r²SCAN run on wurtzite GaAs, under biaxial strain of -3% in the (11-20) plane finished: lowest zone-center optical phonon frequency (negative if imaginary) = 53.31 cm^-1
r²SCAN run on Cu2InGaSe4 (I-4, tetragonal) finished: lowest zone-center optical phonon frequency (negative if imaginary) = 60.52 cm^-1
r²SCAN run on TiGeO4 (I-4m2, tetragonal), under biaxial strain of +2% in the (001) plane finished: lowest zone-center optical phonon frequency (negative if imaginary) = 182.2 cm^-1
PBEsol run on Ca3Se2Te (P-3m1, trigonal) finished: lowest zone-center optical phonon frequency (negative if imaginary) = 82.74 cm^-1, orientationally averaged electronic relative permittivity εr,∞ = 6.323, n∞ (orientational average) = 2.515, optical birefringence (extraordinary minus ordinary) = -0.023
HSE06 run on CuNbO3 (C2/m, monoclinic), under biaxial strain of -1% in the (001) plane finished: lowest zone-center optical phonon frequency (negative if imaginary) = 43.05 cm^-1
HSE06 run on Cd3HgSeTe3 (R3m, rhombohedral) finished: lowest zone-center optical phonon frequency (negative if imaginary) = 22.17 cm^-1
vdW-DF-cx run on CaLaAuIn (F-43m) finished: lowest zone-center optical phonon frequency (negative if imaginary) = 50.10 cm^-1
r²SCAN run on Ba2RuZnO6 (Fm-3m, cubic), +2% strain along the [111] axis, no transverse cell relaxation (remark: not the ground state) finished: lowest zone-center optical phonon frequency (negative if imaginary) = 111.4 cm^-1
PBEsol run on B2PSb (P-4m2, tetragonal), shear strain of +3.38% between the [110] and [001] directions finished: lowest zone-center optical phonon frequency (negative if imaginary) = 203.2 cm^-1, lattice thermal conductivity at room temperature, averaged over x, y and z = 177.7 W/(m·K), in-plane (⊥ c) lattice thermal conductivity at room temperature = 200.7 W/(m·K), lattice thermal conductivity parallel to c (300 K) = 131.6 W/(m·K), directionally averaged lattice thermal conductivity at room temperature without isotope scattering = 227.9 W/(m·K)
PBEsol run on InGa3SbAs3 (Amm2, orthorhombic), at 0.5 gigapascals finished: lowest zone-center optical phonon frequency (negative if imaginary) = 43.34 cm^-1
HSE06 run on PtPdAgZn (Pmmm, orthorhombic) finished: lowest zone-center optical phonon frequency (negative if imaginary) = 86.92 cm^-1
r²SCAN run on Al3N2P (Imm2), +0.8% biaxial strain in the (001) plane finished: lowest zone-center optical phonon frequency (negative if imaginary) = 200.4 cm^-1